{"formula": "orthorhombic CdPdPt2O6", "sg": "Cmmm", "xc": "DFT-r2SCAN", "effective mass of holes in the c direction [m₀]": 1.0, "effective hole mass parallel to a [m₀]": 1.2, "effective hole mass parallel to b [m₀]": 1.9}
{"formula": "cubic Ti2MoAl", "sg": "Fm-3m", "xc": "DFT-r2SCAN", "shortest Ti–Al distance [Å]": 2.74, "shortest Ti–Mo distance [Å]": 2.74}
{"formula": "rhombohedral Cr2IrN", "sg": "R3m", "xc": "DFT-r2SCAN", "average QTAIM charge of Cr [e]": 1.17, "average QTAIM charge of Ir [e]": -0.81, "average QTAIM charge of N [e]": -1.53}
{"formula": "cubic Y2MnGa6", "sg": "Fm-3m", "xc": "DFT-r2SCAN", "average QTAIM charge of Y [e]": 1.61, "average QTAIM charge of Mn [e]": 0.26, "average QTAIM charge of Ga [e]": -0.58}
{"formula": "CaTi2O4", "sg": "I41/a", "xc": "r2SCAN+U", "G-modulus [GPa]": 35.7, "Young's modulus (Y) [GPa]": 99.1, "Poisson ratio (ν)": 0.39, "density [g/cm3]": 3.75, "bulk modulus [GPa]": 147, "universal elastic anisotropy (A_U)": 4.0}
{"formula": "Hf2Mn", "sg": "Cmcm", "xc": "DFT-r2SCAN", "heat of formation [eV atom⁻¹]": 0.0}
{"formula": "monoclinic Hf3Zr2TaN6", "sg": "C2/m", "xc": "DFT-r2SCAN", "heat of formation [eV atom⁻¹]": -1.8}
{"formula": "rhombohedral Na6Nb8O15(PO4)5", "sg": "R32", "xc": "DFT-r2SCAN", "magnetic moment [μB/atom]": 0.0}
{"formula": "monoclinic C16H12N2O2", "sg": "P21/c", "xc": "r2SCAN+rVV10", "density of states effective mass for electrons [m₀]": 7.3, "effective density of states at the conduction band edge at 300 K [cm⁻³]": 5e+20, "energy difference between the first and second conduction bands [eV]": 0.00, "hole eff. mass [m₀]": 3.8, "DOS effective mass m*_DOS (holes) [m₀]": 3.6, "effective density of states in the valence band at 300 K [cm⁻³]": 1.7e+20}
{"formula": "C12H12Br6N6Re", "sg": "P-1", "xc": "r2SCAN+rVV10", "magnetic moment [μB/atom]": 0.0}
{"formula": "C2H8AuBrN4S2", "sg": "C2/c", "xc": "r2SCAN+rVV10", "heat of formation [eV atom⁻¹]": -0.3}
{"formula": "monoclinic CsNaCoBr4", "sg": "P21/m", "xc": "r2SCAN+U+rVV10 shifted to the HSE06 gap", "lowest photon energy with direct absorption coefficient α_dir ≥ 1 μm⁻¹ [eV]": 4.30, "theoretical E_onset − E_g [eV]": 0.10, "lowest photon energy with direct absorption coefficient α_dir ≥ 10 μm⁻¹ [eV]": 4.52, "589 nm absorption coefficient due to k-conserving transitions [per μm]": 0.00, "ideal solar conversion efficiency of a 0.5 micron thick PV cell without phonon-assisted absorption [%]": 0.0}
{"formula": "monoclinic Cs4HCl2F", "sg": "P2/m", "xc": "DFT-HSE06", "theoretical bandgap energy [eV]": 4.5}
{"formula": "cubic Rb2NaMnBr6", "sg": "Fm-3m", "xc": "r2SCAN+U+rVV10", "theoretical band gap of the insulating spin channel [eV]": 3.73}
{"formula": "monoclinic RbPuCl5", "sg": "C2/c", "xc": "r2SCAN+U", "shortest Pu–Cl distance [Å]": 2.54, "shortest Rb–Cl distance [Å]": 3.30}
{"formula": "orthorhombic Sc2Pd3", "sg": "Cmcm", "xc": "DFT-r2SCAN", "g(E_F) [per eV per atom]": 0.52}
{"formula": "orthorhombic La2NiGe", "sg": "Pnma", "xc": "DFT-r2SCAN", "absorption cross section per unit volume of a small sphere in water from 400 to 700 nm [μm²/μm³]": 16, "absorption cross section per unit volume of a small sphere in water from 700 to 1350 nm [μm²/μm³]": 5.1}
{"formula": "tetragonal LiAgAl2Te4", "sg": "I-4", "xc": "r2SCAN+rVV10", "heat of formation [eV atom⁻¹]": -0.6}
{"formula": "NaAcSn2Br8", "sg": "P2/m", "xc": "r2SCAN+rVV10", "mean Na Bader volume [Å³]": 9.7, "mean Ac Bader volume [Å³]": 25.8, "mean Sn Bader volume [Å³]": 23.7, "mean Br Bader volume [Å³]": 41.8}
{"formula": "monoclinic RbLiCaI4", "sg": "P21/m", "xc": "r2SCAN+rVV10", "average QTAIM charge of Rb [e]": 0.84, "average QTAIM charge of Li [e]": 0.88, "average QTAIM charge of Ca [e]": 1.56, "average QTAIM charge of I [e]": -0.82}
{"formula": "NiPt2Ag", "sg": "R-3m", "xc": "DFT-r2SCAN", "ε_2^inter(3 eV)": 12, "ε_2^inter(5 eV)": 4.9}
{"formula": "LaMg2P2", "sg": "P-3m1", "xc": "DFT-r2SCAN", "average QTAIM charge of La [e]": 1.52, "average QTAIM charge of Mg [e]": 1.60, "average QTAIM charge of P [e]": -2.36}
{"formula": "tetragonal CaLa2Bi9", "sg": "P4/mmm", "xc": "r2SCAN+rVV10", "heat of formation [eV atom⁻¹]": -0.6}
{"formula": "CsLi2UBr6", "sg": "C2/c", "xc": "r2SCAN+U", "μ_U [Bohr magnetons]": 2.77}
{"formula": "tetragonal WCr4", "sg": "I4/m", "xc": "DFT-r2SCAN", "magnitude of m_s(W) with SOC [Bohr magnetons]": 0.80, "magnitude of m_s(Cr) with SOC [Bohr magnetons]": 2.15}
{"formula": "triclinic C20H16", "sg": "P-1", "xc": "r2SCAN+rVV10", "electron effective mass at 9° from [110] [m₀]": 9.6, "effective mass of electrons at an angle of 5° to the normal of the ab plane [m₀]": 20, "electron effective mass at 8° from [1−10] [m₀]": 27}
{"formula": "hexagonal Fe7P4", "sg": "P-6m2", "xc": "DFT-r2SCAN", "maximum integrated spin magnetization within an atomic sphere [Bohr magnetons]": 3.19}
{"formula": "tetragonal Cu5Zn2Ga", "sg": "I4/mmm", "xc": "DFT-r2SCAN", "heat of formation [eV atom⁻¹]": -0.1}
{"formula": "tetragonal LiCu2AsS4", "sg": "I-42m", "xc": "DFT-r2SCAN", "CBM effective mass [m₀]": 1.20}
{"formula": "tetragonal Pd2AgAu9", "sg": "P4/mmm", "xc": "DFT-r2SCAN", "Pd 4d orbital occupancy per atom": 9.5, "mean energy of the filled palladium 4d states measured from the Fermi level [eV]": -2.04, "Ag 4d orbital occupancy per atom": 9.9, "mean energy of the filled silver 4d states measured from the Fermi level [eV]": -4.49, "Au 5d orbital occupancy per atom": 9.8, "mean energy of the filled gold 5d states measured from the Fermi level [eV]": -4.14}
{"formula": "rhombohedral NiIr3Sb12", "sg": "R-3", "case": "193Ir Mössbauer spectrum", "xc": "r2SCAN+rVV10", "isomeric shift of iridium referred to Ir metal [mm/s]": -0.36}
{"formula": "dehydroxylated pyrophyllite (Al2Si4O11)", "xc": "r2SCAN+rVV10", "EFG V_zz (Al) [×10²¹ V/m²]": -3.08, "asymmetry parameter of the electric field gradient at Al": 0.54, "abs(C_Q) for Al [MHz]": 10.9, "highest NQR transition frequency for Al [MHz]": 3.12}